DFT results

[PBEsol] tetragonal gadolinium palladium silicide (GdPd2Si2) (space group #139), under uniaxial strain of -4.5% in the [001] direction, other dimensions fixed: avg. NN distance r_NN = 2.488 angstrom, minimum distance from Pd to its nearest neighbors = 2.401 angstrom, longest Pd–X distance (X = first-shell neighbor) = 2.401 angstrom
[r2SCAN] NiAs-type MoN (space group P63/mmc), +3.6% shear strain between [11-20] and [1-100]: avg. NN distance r_NN = 2.170 angstrom, minimum distance from N to its nearest neighbors = 2.170 angstrom, longest N–X distance (X = first-shell neighbor) = 2.178 angstrom
[r2SCAN] monoclinic InAgTeSe (space group #10), constrained to the YAgTeSe lattice: avg. NN distance r_NN = 2.830 angstrom, mean bond length between the In site and its 8 nearest neighbours = 3.081 angstrom
[r2SCAN] tetragonal zirconium tungsten titanium carbide (Zr2W3TiC6) (space group #99), (100) in-plane biaxial strain of +2%, no out-of-plane cell relaxation: avg. NN distance r_NN = 2.204 angstrom, minimum distance from Zr to its nearest neighbors = 2.261 angstrom, longest Zr–X distance (X = first-shell neighbor) = 2.349 angstrom
[r2SCAN+D3(BJ)] MgIn2S4 (space group P63mc), +1% uniaxial strain along [1-100], other dimensions held: avg. NN distance r_NN = 2.479 angstrom, minimum distance from Mg to its nearest neighbors = 2.373 angstrom, longest Mg–X distance (X = first-shell neighbor) = 2.616 angstrom
[PBEsol] SnGeGa4Se8 (space group R3m), on the lattice of SnGeIn4Se8: avg. NN distance r_NN = 2.680 angstrom, first-shell ⟨d⟩ at the Ga site = 2.723 angstrom
[PBEsol] trigonal Ni-Ag-Pd-Au compound NiAgPd2Au2 (space group #156), constrained to the NiAgPd2In2 lattice: avg. NN distance r_NN = 2.701 angstrom, mean bond length between the Au site and its 14 nearest neighbours = 2.931 angstrom
[r2SCAN] MgYNO (space group Pca21), on the lattice of MgLaNO: avg. NN distance r_NN = 2.136 angstrom, mean bond length between the Y site and its 5 nearest neighbours = 2.473 angstrom
[r2SCAN] monoclinic Bi2SbS2 (space group #12), constrained to the Bi2AsS2 lattice: avg. NN distance r_NN = 2.630 angstrom, first-shell ⟨d⟩ at the Sb site = 2.752 angstrom
[HSE06] tetragonal CaZnSiGeN4 (space group #82), (001) in-plane biaxial strain of +2%, no out-of-plane cell relaxation: avg. NN distance r_NN = 1.910 angstrom, minimum distance from Zn to its nearest neighbors = 2.208 angstrom, longest Zn–X distance (X = first-shell neighbor) = 2.208 angstrom
[r2SCAN+rVV10] orthorhombic titanium molybdenum selenide (TiMoSe4) (space group #35), constrained to the WMoSe4 lattice: avg. NN distance r_NN = 2.521 angstrom, mean bond length between the Ti site and its 6 nearest neighbours = 2.542 angstrom
[r2SCAN] monoclinic Ag-Cu-Ga compound AgCu2Ga5 (space group #8), constrained to the AgCu2Al5 lattice: avg. NN distance r_NN = 2.608 angstrom, first-shell ⟨d⟩ at the Ga site = 2.806 angstrom
[PBEsol] orthorhombic barium strontium aluminum germanide (BaSrAl4Ge4) (space group #65), strained +3% in shear between [100] and [001]: avg. NN distance r_NN = 2.747 angstrom, minimum distance from Ge to its nearest neighbors = 2.590 angstrom, longest Ge–X distance (X = first-shell neighbor) = 2.615 angstrom
[r2SCAN] orthorhombic niobium boride (Nb3B4) (space group #71), strained +1.5% in shear between [010] and [100]: avg. NN distance r_NN = 2.069 angstrom, minimum distance from B to its nearest neighbors = 1.811 angstrom, longest B–X distance (X = first-shell neighbor) = 1.841 angstrom
[PBEsol] hexagonal barium strontium oxide (BaSrO2) (space group #187), under uniaxial strain of +2% in the [11-20] direction, other dimensions fixed: avg. NN distance r_NN = 2.611 angstrom, minimum distance from O to its nearest neighbors = 2.589 angstrom, longest O–X distance (X = first-shell neighbor) = 2.701 angstrom
[HSE06] orthorhombic Mg2CdS2Te (space group #36), constrained to the Mg2ZnS2Te lattice: avg. NN distance r_NN = 2.471 angstrom, mean bond length between the Cd site and its 4 nearest neighbours = 2.645 angstrom
[HSE06+D3] CuCN (space group P6mm), on the lattice of AuCN: avg. NN distance r_NN = 1.427 angstrom, mean bond length between the Cu site and its 2 nearest neighbours = 1.952 angstrom
[r2SCAN] CoIr2Si4 (space group C2/m), on the lattice of CoIr2Ge4: avg. NN distance r_NN = 2.440 angstrom, mean bond length between the Si site and its 5 nearest neighbours = 2.486 angstrom
[r2SCAN] hexagonal Pd-Sn compound Pd3Sn (space group #194), constrained to the Ni3Sn lattice: avg. NN distance r_NN = 2.594 angstrom, mean bond length between the Pd site and its 12 nearest neighbours = 2.609 angstrom
[r2SCAN] trigonal titanium tantalum aluminum carbide (Ti3TaAl2C2) (space group #164), constrained to the Hf3TaAl2C2 lattice: avg. NN distance r_NN = 2.394 angstrom, mean bond length between the Ti site and its 3 nearest neighbours = 2.177 angstrom
[r2SCAN] monoclinic strontium magnesium phosphide (Sr3Mg2P4) (space group #12), constrained to the Sr3Mg2As4 lattice: avg. NN distance r_NN = 2.720 angstrom, first-shell ⟨d⟩ at the P site = 2.577 angstrom
[r2SCAN] trigonal InAl5As4Bi2 (space group #156), constrained to the InAl5As4Sb2 lattice: avg. NN distance r_NN = 2.522 angstrom, mean bond length between the Bi site and its 4 nearest neighbours = 2.698 angstrom
[HSE06] orthorhombic Cs2K4I5Br (space group #38), strained +1.8% in shear between [001] and [010]: avg. NN distance r_NN = 3.514 angstrom, minimum distance from K to its nearest neighbors = 3.298 angstrom
[r2SCAN] Sr4MgZnSb4 (space group Cm), +1.5% biaxial strain in the (001) plane, other dimensions held: avg. NN distance r_NN = 3.047 angstrom, minimum distance from Sb to its nearest neighbors = 2.816 angstrom, longest Sb–X distance (X = first-shell neighbor) = 3.508 angstrom